Calculated properties

Nb$_{2}$FeO$_{6}$(010) (C2/m), 3.7 Å thick film | SevenNet-0 (machine-learned potential) | γ$_{surf}$ 0.52 J/m2
Nb2WReSe8 (Pmm2), neutral Re-on-Se antisite (site 4 of 4), 24-atom cell | r2SCAN+rVV10 | highest spin moment of any atom 0.299 μ_B
BiCdKCl$_{6}$(11-20) (P312), 10.4 Å thick film | GGA-PBEsol | IP 7.18 eV
V3GaC (Cmcm), (110) surface, 11.3 Å film | r2SCAN+SOC | electronic DOS in a window of about ±0.2 eV centered on the Fermi energy 0.648 states/eV per atom
Ga$_{3}$PtZr$_{2}$ (P6$_{3}$/mmc), neutral boron at an interstitial site (B$_{i}$), supercell size: 36 atoms, reference: pure elements | PET-OMat-S (machine-learned potential) | formation energy 1.93 eV
Ge$_{7}$S$_{3}$Se$_{4}$ (Cm), neutral vacancy on the germanium sublattice (VGe) (site 5 of 7), supercell size: 42 atoms, reference: pure elements | r²SCAN (remark: doubtful: it includes the strain energy of another functional's geometry) | formation energy -0.06 eV
Cu$_{3}$Ag$_{7}$(110) (P4/mmm), 8.1 Å thick film | r2SCAN+SOC | electronic DOS in a window of about ±0.2 eV centered on the Fermi energy 0.318 states/eV per atom
FeScSi (P-62m) | PBEsol+DMFT | maximum long-time d-shell magnetic moment in the paramagnetic phase 0.441 μ_B | largest unscreened (instantaneous) d-shell local moment 1.779 μ_B | quasiparticle mass enhancement 1/Z 1.630
Bi$_{2}$Ni$_{2}$HfMg (Fdd2) | TM | theoretical energy of the lowest unoccupied state relative to the highest occupied state 0.049 eV
Ni$_{3}$Ba(11-20) (R-3m), 10.2 Å thick film | HSE (remark: doubtful: it includes the strain energy of another functional's geometry) | γ$_{surf}$ 1.06 J/m2
Cu$_{6}$YO$_{8}$Cl (Fm-3m), neutral native yttrium interstitial (Y$_{i}$), supercell of 32 atoms | HSE | electronic DOS in a window of about ±0.4 eV centered on the Fermi energy 0.265 states/eV per atom
NiCo$_{3}$Ge$_{8}$ (C2) | DFT-LDA | electronic DOS in a window of about ±0.4 eV centered on the Fermi energy 0.373 states/eV per atom